DFT results

According to DFT (PBEsol), a neutral vacant sulfur site (VS) in MoWSTe3 (P3m1, No. 156) (biaxially strained by +2.4% in the (0001) plane (ordered-cell indices), supercell of 24 atoms) (remark: doubtful) has a net spin moment of the cell of 0.113 μB and a largest spin moment on one atom of 0.047 μB.

At the DFT (r2SCAN) level, a substitutional nitrogen impurity at the oxygen site (NO) (next to 1 W) in WO3 (P-421m, No. 113) (with 8.33% nitrogen) shows a net spin moment of the cell of 1 μB.

According to MS2, a substitutional selenium impurity at the phosphorus site (SeP) (site 6 of 6) in Al5GaP6 (Pm, No. 6) (1 of 12 replaced) (remark: doubtful) has a net spin moment of the cell of 0.420 μB and a largest spin moment on one atom of 0.011 μB.

According to DFT (PBEsol), a substitutional manganese impurity at the ruthenium site (MnRu) in RuTaSb (F-43m, No. 216) (1 of 8 replaced) (remark: doubtful: the moment doesn't fit the electron count, so bands are partly filled on this k-mesh) has a net spin moment of the cell of 0.642 μB and a largest spin moment on one atom of 0.451 μB.

According to DFT (PBEsol), a neutral vacant indium site (VIn) in In2PAs (P-4m2, No. 115) (32-atom supercell) (remark: doubtful: the moment doesn't fit the electron count, so bands are partly filled on this k-mesh) has a net spin moment of the cell of 0.892 μB and a largest spin moment on one atom of 0.077 μB.

At the DFT (PBEsol) level, N substituting for O (site 3 of 6) in Mg3InGaO6 (R3m) (1 in 18) shows a net spin moment of the cell of 1 μB and a largest spin moment on one atom of 0.488 μB.

At the PBE+D3 level, a neutral vacant nitrogen site (VN) (site 1 of 2) in β-Si3N4 (28-atom supercell) shows a net spin moment of the cell of 1 μB and a largest spin moment on one atom of 0.272 μB.

At the DFT-LDA level, a substitutional molybdenum impurity at the niobium site (MoNb) in NbYO4 (P2/c, No. 13) (1 of 4 replaced) shows a net spin moment of the cell of 1 μB and a largest spin moment on one atom of 0.727 μB.

According to DFT (PBE), a substitutional silicon impurity at the nitrogen site (SiN) in Ga4PN3 (P-43m, No. 215) (1 of 12 replaced) (remark: doubtful: the moment doesn't fit the electron count, so bands are partly filled on this k-mesh) has a net spin moment of the cell of 0.625 μB and a largest spin moment on one atom of 0.107 μB.

At the hybrid DFT (HSE06) level, a substitutional bismuth impurity at the tin site (BiSn) in lead-tin yellow type I (SnPb2O4) (P42/mbc, No. 135) (1 of 4 replaced) (remark: doubtful) shows a net spin moment of the cell of 0.000 μB and a largest spin moment on one atom of 0.000 μB.

According to r²SCAN+rVV10, a neutral vacant lanthanum site (VLa) (site 2 of 3) in YLa3O6 (Cm, No. 8) (30-atom supercell) has a net spin moment of the cell of 3 μB and a largest spin moment on one atom of 0.349 μB.

According to mBJ, a substitutional boron impurity at the carbon site (BC) in β-SiC (1 of 27 replaced) has a net spin moment of the cell of 1 μB and a largest spin moment on one atom of 0.211 μB.

According to WC, a substitutional lead impurity at the aluminum site (PbAl) (6-fold site) in Al2O3 (R3m, No. 160) (1 of 14 replaced) has a net spin moment of the cell of 0.926 μB and a largest spin moment on one atom of 0.242 μB.

According to revPBE, a substitutional sulfur impurity at the fluorine site (SF) in YNaCs2F6 (Fm-3m, No. 225) (with 8.33% sulfur) has a net spin moment of the cell of 1 μB and a largest spin moment on one atom of 0.900 μB.

According to PBEsol+D3(BJ), a substitutional silver impurity at the silicon site (AgSi) (site 1 of 2) in GeSi3O8 (Immm, No. 71) (1 of 9 replaced) (remark: doubtful) has a net spin moment of the cell of 0.332 μB and a largest spin moment on one atom of 0.124 μB.

At the DFT (PBEsol) level, a neutral Mn vacancy in CdMnS2 (R3m) (28-atom cell) shows a net spin moment of the cell of 28 μB and a largest spin moment on one atom of 3.851 μB.

According to rev-vdW-DF2, a neutral molybdenum-on-tellurium antisite (MoTe) (site 1 of 2) in Mo2SSeTe2 (P3m1, No. 156) (24-atom supercell) has a net spin moment of the cell of 2 μB and a largest spin moment on one atom of 1.365 μB.

According to DFT (PBE), a substitutional carbon impurity at the nitrogen site (CN) (next to 4 Al and 2 Sc) in Al2Sc3N5 (C2/m, No. 12) (1 of 15 replaced) (remark: doubtful: the moment doesn't fit the electron count, so bands are partly filled on this k-mesh) has a net spin moment of the cell of 0.778 μB and a largest spin moment on one atom of 0.323 μB.

At the DFT (PBE) level, a substitutional boron impurity at the silicon site (BSi) in Ge3Si3N8 (P-6, No. 174) (1 of 6 replaced) (remark: doubtful: the moment doesn't fit the electron count, so bands are partly filled on this k-mesh) shows a net spin moment of the cell of 0.852 μB and a largest spin moment on one atom of 0.067 μB.

According to DFT-LDA, a neutral vacant zinc site (VZn) in Zn3MgO4 (P-43m, No. 215) (32-atom supercell) has a net spin moment of the cell of 2 μB and a largest spin moment on one atom of 0.299 μB.

According to HSEsol, a neutral vacant rubidium site (VRb) (next to 4 F and 2 H) in KRb3H2F2 (I4/mmm, No. 139) (32-atom supercell) (remark: doubtful) has a net spin moment of the cell of 1 μB.

At the DFT (PBEsol) level, Pb substituting for In (next to 4 Sb) in In2GaAsSb2 (P3m1) (25% Pb) (remark: doubtful) shows a net spin moment of the cell of 0.172 μB and a largest spin moment on one atom of 0.025 μB.

According to DFT (PBEsol), a substitutional boron impurity at the carbon site (BC) in calcite-type CoCO3 (with 12.5% boron) (remark: not the ground state) has a net spin moment of the cell of 25 μB and a largest spin moment on one atom of 2.538 μB.

At the DFT (PBE) level, a neutral vacant nitrogen site (VN) (next to 6 Sc) in InSc3N4 (P4/mmm, No. 123) (32-atom supercell) (remark: doubtful) shows a net spin moment of the cell of 0.397 μB and a largest spin moment on one atom of 0.047 μB.